DFT results

bare a-Al2O3, reaction Ru(tmm)(CO)3 → Ru(tmm)(CO)2* + CO (Ru(tmm)(CO)3 = tricarbonyl(trimethylenemethane)ruthenium) at a full inhibitor layer of aniline (bound by aniline → C6H6N* + H*; 2.7 per nm²), less one molecule per cell,, 1.11 nm² cell, gas at 10 Pa / transition-state theory on rev-vdW-DF2//r2SCAN+rVV10 (remark: not checked against measurements; an unconfirmed saddle; one patch of a glass that a learned potential made; with estimated vibrations) / log₁₀ of the net reaction rate per surface site (s⁻¹) at 150 °C, side reactions ignored -15.3 / log₁₀ of the net reaction rate per surface site (s⁻¹) at 250 °C, side reactions ignored -12.3 / log₁₀ of the net reaction rate per surface site (s⁻¹) at 350 °C, side reactions ignored -10.2
bare Co(0001), reaction HfCl4 → HfCl3* + Cl* at a full inhibitor layer of trimethoxy(propyl)silane (bound by Si(nPr)(OMe)3 → SiC6H15O3* + ½ H2; 1.4 per nm²), 1.47 nm² cell, gas at 10 Pa / transition-state theory on rev-vdW-DF2//r2SCAN+rVV10 (remark: not checked against measurements; a higher saddle may lie on the way; no saddle was found; the product can fall back, so it assumes a further step that takes 1 s; the products lie above the transition state; with estimated vibrations) / log₁₀ of the net reaction rate per surface site (s⁻¹) at 150 °C, side reactions ignored -8.8 / log₁₀ of the net reaction rate per surface site (s⁻¹) at 250 °C, side reactions ignored -7.1 / log₁₀ of the net reaction rate per surface site (s⁻¹) at 350 °C, side reactions ignored -5.9
bare Ru(0001), reaction Hf(NMe2)4 → Hf(NMe2)3* + NMe2* (Hf(NMe2)4 = tetrakis(dimethylamido)hafnium) at a full inhibitor layer of CF3C2H4SH (bound by CF3C2H4SH → C3H4SF3* + ½ H2; 5.7 per nm²), 1.57 nm² cell, gas at 10 Pa / transition-state theory on optB88-vdW//r2SCAN+rVV10 (remark: not checked against measurements; a surface atom is drawn up, over an unknown barrier; from a constrained structure, not a true saddle; the final products' energy is unknown; the inhibitors move aside, over an unknown barrier; with estimated vibrations) / log₁₀ of the net reaction rate per surface site (s⁻¹) at 150 °C, side reactions ignored -82.8 / log₁₀ of the net reaction rate per surface site (s⁻¹) at 250 °C, side reactions ignored -68.3 / log₁₀ of the net reaction rate per surface site (s⁻¹) at 350 °C, side reactions ignored -58.3
La2O3(0001) (hexagonal, hydroxylated, 10.0 OH/nm²), reaction O-H* + Ru(EtCp)2 → O-Ru(EtCp)* + EtCpH (Ru(EtCp)2 = bis(ethylcyclopentadienyl)ruthenium) at a full inhibitor layer of butanethiol (bound by BuSH + OH* → C4H9S* + H2O; 5.8 per nm²), less one molecule per cell,, 1.20 nm² cell, gas at 10 Pa / transition-state theory on HSE06-D3(BJ)//r2SCAN+rVV10 (remark: not checked against measurements; from a constrained structure, not a true saddle; the final products' energy is unknown; the slab has a lower form; the surface has many forms, and lower ones may exist; with estimated vibrations) / log₁₀ of the net reaction rate per surface site (s⁻¹) at 150 °C, side reactions ignored -77.3 / log₁₀ of the net reaction rate per surface site (s⁻¹) at 250 °C, side reactions ignored -62.9 / log₁₀ of the net reaction rate per surface site (s⁻¹) at 350 °C, side reactions ignored -53.0
amorphous SiO2 film surface with an areal OH density of 4.1/nm², reaction O-H* + Ru(EtCp)2 → O-Ru(EtCp)* + EtCpH (Ru(EtCp)2 = bis(ethylcyclopentadienyl)ruthenium) at a full inhibitor layer of butanoic acid (bound by nPrCOOH + OH* → C4H7O2* + H2O; 3.4 per nm²), less one molecule per cell,, 1.45 nm² cell, gas at 10 Pa / transition-state theory on optB88-vdW//r2SCAN+rVV10 (remark: not checked against measurements; an unconfirmed saddle; one patch of a glass that a learned potential made; the separated products may be too high; the slab has a lower form; with estimated vibrations) / log₁₀ of the net reaction rate per surface site (s⁻¹) at 150 °C, side reactions ignored -12.6 / log₁₀ of the net reaction rate per surface site (s⁻¹) at 250 °C, side reactions ignored -10.8
Mo(110), with half a layer of O in threefold hollows (2×1), reaction Hf(NMe2)4 → C8H23HfN4* + H* (by C-H scission, on the surface's metal atoms; Hf(NMe2)4 = tetrakis(dimethylamido)hafnium) at a full inhibitor layer of aniline (bound by aniline → C6H6N* + ½ H2; 3.9 per nm²), 1.82 nm² cell, gas at 10 Pa / transition-state theory on rev-vdW-DF2//r2SCAN+rVV10 (remark: not checked against measurements; a product has no bond to the surface, and might desorb; assumes that the H is carried off; the inhibitors move aside, over an unknown barrier; with estimated vibrations) / log₁₀ of the net reaction rate per surface site (s⁻¹) at 150 °C, side reactions ignored -20.1 / log₁₀ of the net reaction rate per surface site (s⁻¹) at 250 °C, side reactions ignored -17.7 / log₁₀ of the net reaction rate per surface site (s⁻¹) at 350 °C, side reactions ignored -16.0
clean TiN(100) surface, reaction RuO4 → RuO3* + O* at a full inhibitor layer of diethyl sulfide (bound by Et2S → C2H5S* + C2H5*; 2.2 per nm²), 1.78 nm² cell, gas at 10 Pa / transition-state theory on rev-vdW-DF2//r2SCAN+rVV10 (remark: not checked against measurements; an unconfirmed saddle; its electronic state is in doubt; other bonds change too; with estimated vibrations) / log₁₀ of the net reaction rate per surface site (s⁻¹) at 150 °C, side reactions ignored 4.3 / log₁₀ of the net reaction rate per surface site (s⁻¹) at 250 °C, side reactions ignored 4.2 / log₁₀ of the net reaction rate per surface site (s⁻¹) at 350 °C, side reactions ignored 4.2
a-TiO2 (4.1 OH/nm²) bearing O-Ru(C6H6)(chd·H)* formed by O-H* + Ru(C6H6)(chd) → O-Ru(C6H6)(chd·H)*, reaction Ru(C6H6)(chd·H)* + H2 → RuH(C6H6)(chd·H)* + H* (with that H on an atom that held the fragment), 1.46 nm² cell, gas at 10 Pa / transition-state theory on HSE06-D3(BJ)//r2SCAN+rVV10 (remark: not checked against measurements; a by-product's leaving isn't counted; a lower path may exist; a product has no bond to the surface, and might desorb; one patch of a glass that a learned potential made; other bonds change too; the product can fall back, so it assumes a further step that takes 1 s; with estimated vibrations) / log₁₀ of the net reaction rate per surface site (s⁻¹) at 150 °C, side reactions ignored -7.7 / log₁₀ of the net reaction rate per surface site (s⁻¹) at 250 °C, side reactions ignored -7.6 / log₁₀ of the net reaction rate per surface site (s⁻¹) at 350 °C, side reactions ignored -7.9 / log₁₀ of the net reaction rate per surface site (s⁻¹) at 450 °C, side reactions ignored -8.0
Ge(100)-(2×1), with one H on each dimer atom, reaction Ge-H* + HfCl4 → Ge-HfCl3* + HCl, 1.28 nm² cell, gas at 10 Pa / transition-state theory on rev-vdW-DF2//r2SCAN+rVV10 (remark: this method missed its lab check on sticking probabilities; with estimated vibrations) / log₁₀ of the net reaction rate per surface site (s⁻¹) at 150 °C, side reactions ignored -11.1 / log₁₀ of the net reaction rate per surface site (s⁻¹) at 250 °C, side reactions ignored -8.8 / log₁₀ of the net reaction rate per surface site (s⁻¹) at 350 °C, side reactions ignored -7.3 / log₁₀ of the net reaction rate per surface site (s⁻¹) at 450 °C, side reactions ignored -6.2
Co native oxide surface model: wurtzite CoO(0001), 5.7 OH/nm², all bridging, reaction [C2H5O]* + Hf(NMe2)4 → NMe2* + [C2H5O]Hf(NMe2)3 (Hf(NMe2)4 = tetrakis(dimethylamido)hafnium) at a full inhibitor layer of ethanol (bound by EtOH + OH* → C2H5O* + H2O; 5.7 per nm²), 1.40 nm² cell, gas at 10 Pa / transition-state theory on r2SCAN+rVV10 (remark: not checked against measurements; an unconfirmed saddle; other bonds change too; with estimated vibrations) / log₁₀ of the net reaction rate per surface site (s⁻¹) at 150 °C, side reactions ignored -22.7 / log₁₀ of the net reaction rate per surface site (s⁻¹) at 250 °C, side reactions ignored -19.4 / log₁₀ of the net reaction rate per surface site (s⁻¹) at 350 °C, side reactions ignored -17.1
amorphous Si3N4 surface with 4.3 NH2 nm⁻² and 4.3 NH nm⁻², reaction N-H* + HfCl4 → N-HfCl3* + HCl at a full inhibitor layer of pinacolborane (bound by HBpin + H* → BC6H12O2* + H2; 1.7 per nm²), 1.16 nm² cell, gas at 10 Pa / transition-state theory on optB88-vdW//r2SCAN+rVV10 (remark: not checked against measurements; an unconfirmed saddle; its edge-sharing tetrahedra may be unusually reactive; one patch of a glass that a learned potential made; the separated products may be too high; the slab has a lower form; with estimated vibrations) / log₁₀ of the net reaction rate per surface site (s⁻¹) at 150 °C, side reactions ignored -1.8 / log₁₀ of the net reaction rate per surface site (s⁻¹) at 250 °C, side reactions ignored 1.3 / log₁₀ of the net reaction rate per surface site (s⁻¹) at 350 °C, side reactions ignored 2.3
amorphous HfO2 film surface with an areal OH density of 6.7/nm², reaction O-H* + Hf(NO3)4 → O-Hf(NO3)3* + HNO3 at a full inhibitor layer of butanethiol (bound by BuSH + OH* → C4H9S* + H2O; 3.3 per nm²), less one molecule per cell,, 1.19 nm² cell, gas at 10 Pa / transition-state theory on rev-vdW-DF2//r2SCAN+rVV10 (remark: not checked against measurements; a higher saddle may lie on the way; an unconfirmed saddle; one patch of a glass that a learned potential made; with estimated vibrations) / log₁₀ of the net reaction rate per surface site (s⁻¹) at 150 °C, side reactions ignored 4.1 / log₁₀ of the net reaction rate per surface site (s⁻¹) at 250 °C, side reactions ignored 4.0 / log₁₀ of the net reaction rate per surface site (s⁻¹) at 350 °C, side reactions ignored 4.0
amorphous Ta2O5 with 4.7 OH per nm², carrying the product of O-H* + Ru(acac)2(CO)2 → O-Ru(acac)(CO)2* + Hacac, reaction Ru(acac)(CO)2* + H2 → RuH(CO)2* + Hacac, 1.27 nm² cell, gas at 10 Pa / transition-state theory on r2SCAN+rVV10 (remark: not checked against measurements; a lower path may exist; one patch of a glass that a learned potential made; the precursor's own reaction is doubtful; the reference surface relaxed to a lower form; the slab has a lower form) / log₁₀ of the net reaction rate per surface site (s⁻¹) at 150 °C, side reactions ignored -16.5 / log₁₀ of the net reaction rate per surface site (s⁻¹) at 250 °C, side reactions ignored -12.8 / log₁₀ of the net reaction rate per surface site (s⁻¹) at 350 °C, side reactions ignored -10.2 / log₁₀ of the net reaction rate per surface site (s⁻¹) at 450 °C, side reactions ignored -8.3
NH2/H-terminated Si(100)-(2×1) (one of each per dimer, all NH2 on the same side of the dimer row), reaction N-H* + Ru(EtCp)2 → N-Ru(EtCp)* + EtCpH (Ru(EtCp)2 = bis(ethylcyclopentadienyl)ruthenium) at a full inhibitor layer of butanethiol (bound by BuSH + NH2* → C4H9S* + NH3; 3.4 per nm²), less one molecule per cell,, 1.18 nm² cell, gas at 10 Pa / transition-state theory on rev-vdW-DF2//r2SCAN+rVV10 (remark: not checked against measurements; crowded by its periodic images; with estimated vibrations) / log₁₀ of the net reaction rate per surface site (s⁻¹) at 150 °C, side reactions ignored -30.8 / log₁₀ of the net reaction rate per surface site (s⁻¹) at 250 °C, side reactions ignored -25.5 / log₁₀ of the net reaction rate per surface site (s⁻¹) at 350 °C, side reactions ignored -21.9
clean NiAl(110) surface, reaction [C6H6N]* + Ru(EtCp)2 → EtCp* + [C6H6N]Ru(EtCp) (Ru(EtCp)2 = bis(ethylcyclopentadienyl)ruthenium) at a full inhibitor layer of aniline (bound by aniline → C6H6N* + ½ H2; 4.3 per nm²), 0.92 nm² cell, gas at 10 Pa / transition-state theory on r2SCAN+rVV10 (remark: not checked against measurements; a structure isn't fully relaxed; a surface atom is drawn up, over an unknown barrier; from a constrained structure, not a true saddle; the final products' energy is unknown; with estimated vibrations) / log₁₀ of the net reaction rate per surface site (s⁻¹) at 150 °C, side reactions ignored -58.1 / log₁₀ of the net reaction rate per surface site (s⁻¹) at 250 °C, side reactions ignored -47.1 / log₁₀ of the net reaction rate per surface site (s⁻¹) at 350 °C, side reactions ignored -39.5
clean Cu(111), reaction C2F3O2* → C2F3O* + O* at a full inhibitor layer of CF3COOH (bound by CF3COOH → C2O2F3* + ½ H2; 6.1 per nm²), 1.48 nm² cell / transition-state theory on rev-vdW-DF2//r2SCAN+rVV10 (remark: r2SCAN+rVV10 missed its lab check on layers' densities and losses; faster ways of decomposing weren't searched; other bonds change too; the product can fall back, so it assumes a further step that takes 1 s; the products may lie far above their lowest places; with estimated vibrations) / log₁₀ of the net reaction rate per surface site (s⁻¹) at 150 °C, side reactions ignored -22.2 / log₁₀ of the net reaction rate per surface site (s⁻¹) at 250 °C, side reactions ignored -18.0 / log₁₀ of the net reaction rate per surface site (s⁻¹) at 350 °C, side reactions ignored -15.2 / log₁₀ of the net reaction rate per surface site (s⁻¹) at 450 °C, side reactions ignored -13.1
clean W(110), reaction HfCpCl3 → Hf(C5H5)Cl2* + Cl* (HfCpCl3 = trichloro(cyclopentadienyl)hafnium) at a full inhibitor layer of butanethiol (bound by BuSH → C4H9S* + ½ H2; 6.1 per nm²), less one molecule per cell,, 1.48 nm² cell, gas at 10 Pa / transition-state theory on optB88-vdW//r2SCAN+rVV10 (remark: not checked against measurements; from a constrained structure, not a true saddle; the inhibitors move aside, over an unknown barrier; the product can fall back, so it assumes a further step that takes 1 s; the reference layer relaxed to a lower form; the top may be a constrained point on the way into the layer; with estimated vibrations) / log₁₀ of the net reaction rate per surface site (s⁻¹) at 150 °C, side reactions ignored -31.5 / log₁₀ of the net reaction rate per surface site (s⁻¹) at 250 °C, side reactions ignored -28.3 / log₁₀ of the net reaction rate per surface site (s⁻¹) at 350 °C, side reactions ignored -26.2
non-crystalline RuO2 skin on Ru(0001) carrying 3.8 OH groups per nm² (native oxide of ruthenium, modelled), reaction Ru(EtCp)2 → C14H17Ru* + H* (by C-H scission; Ru(EtCp)2 = bis(ethylcyclopentadienyl)ruthenium) at a full inhibitor layer of butylphosphonic acid (bound by BuPO3H2 + OH* → PC4H10O3* + H2O; 3.8 per nm²), less one molecule per cell,, 1.57 nm² cell, gas at 10 Pa / transition-state theory on optB88-vdW//r2SCAN+rVV10 (remark: not checked against measurements; a higher saddle may lie on the way; an unconfirmed saddle; its electronic state is in doubt; one patch of a glass that a learned potential made; the product can fall back, so it assumes a further step that takes 1 s; the reference layer relaxed to a lower form; with estimated vibrations) / log₁₀ of the net reaction rate per surface site (s⁻¹) at 150 °C, side reactions ignored -24.3 / log₁₀ of the net reaction rate per surface site (s⁻¹) at 250 °C, side reactions ignored -22.3 / log₁₀ of the net reaction rate per surface site (s⁻¹) at 350 °C, side reactions ignored -21.1
bare Pnma-NiSi(010) (b < a, c), reaction HfCp(NMe2)3 → C11H22HfN3* + H* (by C-H scission; HfCp(NMe2)3 = (cyclopentadienyl)tris(dimethylamido)hafnium), 1.13 nm² cell, gas at 10 Pa / transition-state theory on r2SCAN+rVV10 (remark: this method missed its lab check on sticking probabilities; assumes that the H is carried off; crowded by its periodic images; the slab has a lower form) / log₁₀ of the net reaction rate per surface site (s⁻¹) at 150 °C, side reactions ignored -1.8 / log₁₀ of the net reaction rate per surface site (s⁻¹) at 250 °C, side reactions ignored 0.6 / log₁₀ of the net reaction rate per surface site (s⁻¹) at 350 °C, side reactions ignored 1.9 / log₁₀ of the net reaction rate per surface site (s⁻¹) at 450 °C, side reactions ignored 0.9
hydroxylated rutile-type SnO2(110) with 4.7 μ1-OH and 4.7 μ2-OH per nm², reaction O-H* + Ru(EtCp)2 → O-Ru(EtCp)* + EtCpH (Ru(EtCp)2 = bis(ethylcyclopentadienyl)ruthenium) at a full inhibitor layer of (dimethylamino)trimethylsilane (bound by SiMe3(NMe2) + H* → SiC3H9* + C2H7N; 2.3 per nm²), 1.29 nm² cell, gas at 10 Pa / transition-state theory on r2SCAN+rVV10 (remark: not checked against measurements; from a constrained structure, not a true saddle; its electronic state is in doubt; sensitive to the slab's thickness; the final products' energy is unknown; with estimated vibrations) / log₁₀ of the net reaction rate per surface site (s⁻¹) at 150 °C, side reactions ignored -64.5 / log₁₀ of the net reaction rate per surface site (s⁻¹) at 250 °C, side reactions ignored -52.2 / log₁₀ of the net reaction rate per surface site (s⁻¹) at 350 °C, side reactions ignored -43.8
distorted cubic TaN(100), bare, reaction [C2H5O]* + HfCl4 → Cl* + [C2H5O]HfCl3 at a full inhibitor layer of ethanol (bound by EtOH → C2H5O* + ½ H2; 7.8 per nm²), 1.54 nm² cell, gas at 10 Pa / transition-state theory on rev-vdW-DF2//r2SCAN+rVV10 (remark: not checked against measurements; a structure isn't fully relaxed; from a constrained structure, not a true saddle; its electronic state is in doubt; the final products' energy is unknown; the ideal slab's distortion is peculiar to this cell; with estimated vibrations) / log₁₀ of the net reaction rate per surface site (s⁻¹) at 150 °C, side reactions ignored -57.6 / log₁₀ of the net reaction rate per surface site (s⁻¹) at 250 °C, side reactions ignored -46.8 / log₁₀ of the net reaction rate per surface site (s⁻¹) at 350 °C, side reactions ignored -39.5